[r2SCAN] Sn2Au3Pd2 (space group C2/m, monoclinic), (100) facet, thickness t = 13.8 Å: E_surf = 0.90 J/m2
[r2SCAN] RbScHgBr6 (space group P312), (11-20) surface, 10.6 Å film: E_surf = 0.13 J/m2
[MACE-MPA-0 (machine-learned potential)] SnTi2 (space group I4/mmm, tetragonal), (001) facet, thickness t = 18.0 Å: E_surf = 2.26 J/m2
[r2SCAN] La4AuBr5 (space group C2/m), (010) surface, 6.1 Å film: E_surf = 0.55 J/m2
[EAM (force field)] Pt8PdAl2 (space group C2/m), (001) surface, 17.8 Å film: E_surf = 2.03 J/m2
[r2SCAN] AlCu6 (space group R-3m, rhombohedral), (10-11) facet, thickness t = 11.2 Å: E_surf = 1.42 J/m2
[PBEsol] RhMgRbCl6 (space group P312, trigonal), (11-20) facet, thickness t = 12.5 Å: E_surf = 0.37 J/m2
[PBEsol] Ru2LaSiAs (space group I4mm, tetragonal), (100) facet, thickness t = 10.5 Å: E_surf = 1.96 J/m2
[HSE06] AgCa2N (space group Cmcm, orthorhombic), (001) facet, thickness t = 9.8 Å (remark: doubtful: it includes the strain energy of another functional's geometry): E_surf = 0.59 J/m2
[LDA] TiAlN2 (space group R-3m), (11-20) surface, 8.7 Å film (remark: doubtful: it includes the strain energy of another functional's geometry): E_surf = 3.35 J/m2
[LDA] Pd3Cu (space group P63/mmc), (0001) surface, 11.1 Å film (remark: doubtful: it includes the strain energy of another functional's geometry): E_surf = 1.80 J/m2
[r2SCAN] Cu3Pt (space group I4/mmm, tetragonal), (100) facet, thickness t = 5.6 Å: E_surf = 1.91 J/m2
[r2SCAN] Po (space group Pm-3m), (001) surface, 9.9 Å film: E_surf = 0.19 J/m2
[SevenNet-l3i5 (machine-learned potential)] Pt4Fe (space group I4/m, tetragonal), (110) facet, thickness t = 4.3 Å: E_surf = 1.75 J/m2
[HSEsol+SOC] half-Heusler NiZrGe, (110) facet, thickness t = 8.2 Å (remark: doubtful: it includes the strain energy of another functional's geometry): E_surf = 2.47 J/m2
[LDA] IrHf2Si2 (space group Immm, orthorhombic), (100) facet, thickness t = 5.6 Å (remark: doubtful: it includes the strain energy of another functional's geometry): E_surf = 2.89 J/m2